## AuO (P21/c)
r2SCAN meta-GGA results
formation energy: -0.11 eV atom⁻¹

## Ag2Ge2Sb2Se5S (Pc), (010) surface
r2SCAN meta-GGA results
surface energy σ: 0.21 J m-2

## monoclinic Ba<sub>2</sub>Ge<sub>4</sub>Te<sub>3</sub>Se<sub>7</sub> (Cc)
r²SCAN+rVV10 results
lattice thermal conductivity κ<sub>a</sub> at 300 K from r2SCAN BTE calculations: 0.27 W/m-K
κ<sub>ph</sub>(300 K) parallel to b from the Peierls–Boltzmann equation at the r²SCAN level: 0.28 W/m-K
phonon thermal conductivity along the c axis at 300 K from r2SCAN Boltzmann transport calculations: 0.26 W/m-K
phonon mean free path at which the normalized cumulative κ<sub>L</sub> reaches 0.5 (BTE with r2SCAN, T = 300 K): 7.7 nm
r2SCAN-BTE orientationally averaged lattice thermal conductivity at 300 K in the isotopically pure limit: 0.27 W/m-K
4ph scattering rate Γ<sub>4ph</sub> normalised by the total rate for heat-carrying modes at 300 K (BTE with r2SCAN force constants): 23.5 %

## Rb5PdO2Te (P4/mmm)
r²SCAN+rVV10 results
shear modulus G: 8 GPa
Young's modulus E: 21 GPa